hexagonal Ge₃Si (P6̄m2) by Tersoff (force field) => lowest optical phonon at the zone centre (negative if imaginary) 76.30 cm⁻¹
rhombohedral CdZnTe₂ (R3m), -1% biaxial strain in the (0001) plane by PBE => lowest optical phonon at the zone centre (negative if imaginary) 34.28 cm⁻¹
2H-tungsten(IV) selenide, at 3 GPa by PET-OMAD-S+D3(BJ) (machine-learned potential) => lowest optical phonon at the zone centre (negative if imaginary) 35.81 cm⁻¹
hexagonal WMoS₂Se₂ (P6̄m2), -1% uniaxial strain along [1-100] by GFN1-xTB (tight binding) => lowest optical phonon at the zone centre (negative if imaginary) 20.49 cm⁻¹
BaPbSn2O6 (Amm2) by PBEsol => lowest optical phonon at the zone centre (negative if imaginary) -34.91 cm⁻¹
monoclinic Ta₂Nb₂TiN₅ (C2/m) by SevenNet-l3i5 (machine-learned potential) => lowest optical phonon at the zone centre (negative if imaginary) 59.78 cm⁻¹
gallium monotelluride (GaTe), two-dimensional crystal, +3% uniaxial strain in its plane, at right angles to a shortest lattice vector, other dimensions held by PBEsol => lowest optical phonon at the zone centre (negative if imaginary) 42.54 cm⁻¹
CaF2 (Fm-3m), -0.75% uniaxial strain along [110] by PET-OMAD-S (machine-learned potential) => lowest optical phonon at the zone centre (negative if imaginary) 246.6 cm⁻¹
tetragonal GeSi₇ (P4̄m2), -2% biaxial strain in the (001) plane by GFN1-xTB (tight binding) => lowest optical phonon at the zone centre (negative if imaginary) 85.84 cm⁻¹
tetragonal Cu₂InAlTe₄ (I4̄) by SevenNet-l3i5+D3(BJ) (machine-learned potential) => lowest optical phonon at the zone centre (negative if imaginary) 50.14 cm⁻¹
half-Heusler ScPtSb by SevenNet-0 (machine-learned potential) => lowest optical phonon at the zone centre (negative if imaginary) 138.0 cm⁻¹
tetragonal niobium monophosphide (NbP) (I4₁md) by PET-OMAD-S (machine-learned potential) => lowest optical phonon at the zone centre (negative if imaginary) 169.9 cm⁻¹
orthorhombic Ga₃AsSb₂ (Imm2) by PBE => lowest optical phonon at the zone centre (negative if imaginary) 55.01 cm⁻¹
InAl4Sb5 (Cm) by SevenNet-l3i5 (machine-learned potential) => lowest optical phonon at the zone centre (negative if imaginary) 37.21 cm⁻¹
SrAl4 (I4/mmm) by PBEsol => lowest optical phonon at the zone centre (negative if imaginary) 65.19 cm⁻¹
orthorhombic zirconium monosilicide (ZrSi) (Cmmm), on the lattice of TiSi by LDA => lowest optical phonon at the zone centre (negative if imaginary) 199.0 cm⁻¹